First-principles data

Compound	Space group	Functional	Energy of formation [eV/atom]
molybdenum gold boride (MoAuB2)	P3m1	DFT (r2SCAN)	-0.12